Simulation summary

crystal & system & theory & remark & reaction energy ΔEr (product relative to isolated reactants) [eV] \\
\hline
Si(100)-(2×1), with one F on each dimer atom & etch step (*Si)2(*SiF)SiF + F2(g) → (*Si)2SiF2 + *SiF2 (F2 breaking the Si-Si dimer bond; doped with As; As in place of a subsurface Si, two bonds from the site), 1.18 nm² cell & rev-vdW-DF2//r²SCAN+rVV10 & not checked against measurements; a state is metallic, and so sensitive to the k-mesh; for very heavy doping, and the dopant's effect is uncertain by about 0.1 eV & -7.86 \\